Simulation summary

* cubic Zr₃CdH [No. 221]: DFT (r2SCAN) V/N 17.9 Å3/atom